* rock-salt tin telluride: HSE06 E_onset (α = 10 μm⁻¹) 0.855 eV, optical reflectance for 589 nm light 76.53 %, RI at 589 nm 3.866, k at 589 nm 6.497, RI at 193 nm 1.467, k at 193 nm 1.416 [experiment: refractive index = 6.5]
* WTeO6 (space group P3): GW (G0W0@PBE) E_onset (α = 10 μm⁻¹) 3.955 eV, optical reflectance for 589 nm light 16.61 %, RI at 589 nm 2.376, k at 589 nm 0.000, RI at 193 nm 1.613, k at 193 nm 1.261
* SiNH6F (space group R3m), at 1 GPa: r2SCAN+D3(BJ) E_onset (α = 10 μm⁻¹) 7.111 eV, optical reflectance for 589 nm light 5.225 %, RI at 589 nm 1.593, k at 589 nm 0.000, RI at 193 nm 1.922, k at 193 nm 0.022
* Ag4C4N4Te3S (space group Pm), (001) in-plane biaxial strain of +1.5%: HSE06 E_onset (α = 10 μm⁻¹) 3.427 eV, optical reflectance for 589 nm light 14.17 %, RI at 589 nm 2.207, RI at 193 nm 1.570, k at 193 nm 1.373
* In4AlP4Sb (space group Imm2): MS0 E_onset (α = 10 μm⁻¹) 2.309 eV, optical reflectance for 589 nm light 31.99 %, RI at 589 nm 3.567, k at 589 nm 0.348, RI at 193 nm 1.318, k at 193 nm 2.447
* 2H-tungsten ditelluride (space group P63/mmc), at 4 GPa: r2SCAN+rVV10 E_onset (α = 10 μm⁻¹) 1.508 eV, optical reflectance for 589 nm light 43.46 %, RI at 589 nm 4.553, RI at 193 nm 1.521, k at 193 nm 2.389
* InMgH5 (space group Immm): r²SCAN E_onset (α = 10 μm⁻¹) 3.653 eV, optical reflectance for 589 nm light 14.16 %, RI at 589 nm 2.207, k at 589 nm 0.000, RI at 193 nm 2.043, k at 193 nm 1.582
* calcium hydride fluoride (CaHF) (space group Pmmn): PBEsol E_onset (α = 10 μm⁻¹) 4.104 eV, optical reflectance for 589 nm light 8.799 %, RI at 589 nm 1.843, k at 589 nm 0.000, RI at 193 nm 1.467, k at 193 nm 0.787
* HgAg2SiS4 (space group Pmn21), (001) in-plane biaxial strain of -4.5%: MGGAC E_onset (α = 10 μm⁻¹) 2.939 eV, optical reflectance for 589 nm light 21.14 %, RI at 589 nm 2.700, k at 589 nm 0.080, RI at 193 nm 2.223, k at 193 nm 1.510
* NbCuO3 (space group R-3): CAM-B3LYP E_onset (α = 10 μm⁻¹) 5.207 eV, optical reflectance for 589 nm light 18.22 %, RI at 589 nm 2.490, k at 589 nm 0.000, RI at 193 nm 2.280, k at 193 nm 2.517
* Al2LuLaO6 (space group P-3m1): r²SCAN E_onset (α = 10 μm⁻¹) 5.133 eV, optical reflectance for 589 nm light 10.58 %, RI at 589 nm 1.964, k at 589 nm 0.000, RI at 193 nm 2.382, k at 193 nm 0.468
* Pb4SSe2Te (space group Cccm): MN12-SX E_onset (α = 10 μm⁻¹) 2.070 eV, optical reflectance for 589 nm light 46.60 %, RI at 589 nm 5.248, RI at 193 nm 0.731, k at 193 nm 1.728
* LaSO (space group Cmce): r2SCAN+rVV10 E_onset (α = 10 μm⁻¹) 3.704 eV, optical reflectance for 589 nm light 18.22 %, RI at 589 nm 2.490, k at 589 nm 0.000, RI at 193 nm 2.285, k at 193 nm 1.242
* Al2GeS (space group I-42d), at 4 GPa: HSE06 E_onset (α = 10 μm⁻¹) 2.853 eV, optical reflectance for 589 nm light 28.56 %, RI at 589 nm 3.296, k at 589 nm 0.014, RI at 193 nm 1.903, k at 193 nm 2.287
* LiNbCoAl (space group F-43m), -2.4% uniaxial strain along [110]: SG4 E_onset (α = 10 μm⁻¹) 1.237 eV, optical reflectance for 589 nm light 69.22 %, RI at 589 nm 5.811, k at 589 nm 5.396, RI at 193 nm 1.828, k at 193 nm 2.587
* B6NP5 (space group Pmm2), (001) in-plane biaxial strain of -1.5%: r2SCAN+D4 E_onset (α = 10 μm⁻¹) 3.774 eV, optical reflectance for 589 nm light 26.35 %, RI at 589 nm 3.109, k at 589 nm 0.024, RI at 193 nm 4.229, k at 193 nm 2.638
* HfZr3O8 (space group I-42m): MN15-L E_onset (α = 10 μm⁻¹) 5.289 eV, optical reflectance for 589 nm light 14.49 %, RI at 589 nm 2.229, k at 589 nm 0.000, RI at 193 nm 2.957, k at 193 nm 0.733
* Cu3KRb2Sb2 (space group R-3m): PBEsol E_onset (α = 10 μm⁻¹) 1.683 eV, optical reflectance for 589 nm light 41.37 %, RI at 589 nm 3.916, k at 589 nm 1.596, RI at 193 nm 0.941, k at 193 nm 1.562
* Zn4SiGeO8 (space group C2/m): PBEsol E_onset (α = 10 μm⁻¹) 3.825 eV, optical reflectance for 589 nm light 13.37 %, RI at 589 nm 2.152, k at 589 nm 0.018, RI at 193 nm 2.229, k at 193 nm 0.490
* Mg6TiS8 (space group Fm-3m): PBEsol E_onset (α = 10 μm⁻¹) 1.435 eV, optical reflectance for 589 nm light 20.84 %, RI at 589 nm 2.661, k at 589 nm 0.208, RI at 193 nm 2.767, k at 193 nm 2.170
* Al2Ga2NAs3 (space group P-4m2): HSE06 E_onset (α = 10 μm⁻¹) 2.254 eV, optical reflectance for 589 nm light 29.96 %, RI at 589 nm 3.379, k at 589 nm 0.347, RI at 193 nm 2.010, k at 193 nm 2.954
* WYN3 (space group Pmc21): r²SCAN E_onset (α = 10 μm⁻¹) 2.805 eV, optical reflectance for 589 nm light 28.77 %, RI at 589 nm 3.314, k at 589 nm 0.003, RI at 193 nm 2.245, k at 193 nm 1.809
* Xe (space group Fmmm): HSE06+D3 E_onset (α = 10 μm⁻¹) 7.986 eV, optical reflectance for 589 nm light 2.946 %, RI at 589 nm 1.414, k at 589 nm 0.000, RI at 193 nm 1.572, k at 193 nm 0.000 [experiment: Xe (solid, Fm-3m): refractive index = 1.443 (at 546.1 nm, solid at the triple point)]
* CI4 (space group I-42m): HSE06+D3 E_onset (α = 10 μm⁻¹) 3.504 eV, optical reflectance for 589 nm light 12.57 %, RI at 589 nm 2.099, k at 589 nm 0.000, RI at 193 nm 1.756, k at 193 nm 0.490
* KIrF6 (space group R-3m): HSE06 E_onset (α = 10 μm⁻¹) 4.607 eV, optical reflectance for 589 nm light 4.495 %, RI at 589 nm 1.471, k at 589 nm 0.234, RI at 193 nm 1.456, k at 193 nm 0.130
* Pt2TiSe6 (space group C2/m): MGGAC E_onset (α = 10 μm⁻¹) 1.151 eV, optical reflectance for 589 nm light 41.83 %, RI at 589 nm 4.125, k at 589 nm 1.450, RI at 193 nm 1.598, k at 193 nm 1.145
* 2H-strontium nickelate, at 3 GPa: r²SCAN E_onset (α = 10 μm⁻¹) 2.160 eV, optical reflectance for 589 nm light 35.29 %, RI at 589 nm 3.902, k at 589 nm 0.296, RI at 193 nm 1.539, k at 193 nm 0.918
* GaScY2O6 (space group R-3), constrained to the Y2ScAlO6 lattice: PBEsol E_onset (α = 10 μm⁻¹) 5.293 eV, optical reflectance for 589 nm light 14.60 %, RI at 589 nm 2.237, k at 589 nm 0.000, RI at 193 nm 3.060, k at 193 nm 1.053
* Al4SrBaSe4Te4 (space group C222): GW (G0W0@HSE06) E_onset (α = 10 μm⁻¹) 4.477 eV, optical reflectance for 589 nm light 16.23 %, RI at 589 nm 2.350, k at 589 nm 0.000, RI at 193 nm 2.825, k at 193 nm 1.997
* Ni2In-type strontium fluoride: AM05 E_onset (α = 10 μm⁻¹) 7.623 eV, optical reflectance for 589 nm light 5.424 %, RI at 589 nm 1.607, k at 589 nm 0.000, RI at 193 nm 1.837, k at 193 nm 0.023 [experiment: SrF2 (C1, Fm-3m): refractive index = 1.442 (at 589 nm)]
* ScSiIO6 (space group P312): r²SCAN E_onset (α = 10 μm⁻¹) 2.312 eV, optical reflectance for 589 nm light 29.15 %, RI at 193 nm 2.036, k at 193 nm 1.791
* wurtzite-stannite HgCu2SiSe4: EV93 E_onset (α = 10 μm⁻¹) 1.732 eV, optical reflectance for 589 nm light 31.29 %, RI at 589 nm 3.342, k at 589 nm 0.776, RI at 193 nm 2.138, k at 193 nm 1.827